r2SCAN+rVV10 predicts that Ba2BiSnS5 [Cmc21] has a first-neighbor distance r(Sn–S) of 2.44 Å, a first-neighbor distance r(Bi–S) of 2.57 Å and a first-neighbor distance r(Ba–S) of 3.14 Å. r2SCAN+rVV10 predicts that Fr3RbSe2 [P-4m2] has a first-neighbor distance r(Fr–Se) of 3.59 Å and a first-neighbor distance r(Rb–Se) of 3.59 Å. r2SCAN+rVV10 predicts that LiAlCr4Te8 (lithium aluminum chromium telluride) [No. 216] has a first-neighbor distance r(Al–Te) of 2.65 Å, a first-neighbor distance r(Li–Te) of 2.68 Å and a first-neighbor distance r(Cr–Te) of 2.69 Å. r2SCAN predicts that CsRb2AlF6 [R-3m] has a first-neighbor distance r(Al–F) of 1.82 Å, a first-neighbor distance r(Rb–F) of 2.81 Å and a first-neighbor distance r(Cs–F) of 2.92 Å. r2SCAN+rVV10 gives Cs6SI2Br2 [No. 12] a first-neighbor distance r(Cs–S) of 3.32 Å, a first-neighbor distance r(Cs–Br) of 3.57 Å and a first-neighbor distance r(Cs–I) of 3.84 Å. r2SCAN predicts that FeCo2 intermetallic [No. 10] has a Co–Co nearest-neighbor distance of 2.43 Å and a first-neighbor distance r(Fe–Co) of 2.43 Å. r2SCAN gives Ag2GaAl2 intermetallic [No. 166] a first-neighbor distance r(Ag–Al) of 2.72 Å and a first-neighbor distance r(Ga–Al) of 2.75 Å. r2SCAN+rVV10 gives C2H9B3Cl2N4 [P-1] a first-neighbor distance r(H–N) of 1.01 Å, a first-neighbor distance r(C–H) of 1.09 Å, a first-neighbor distance r(B–N) of 1.40 Å and a first-neighbor distance r(B–Cl) of 1.79 Å.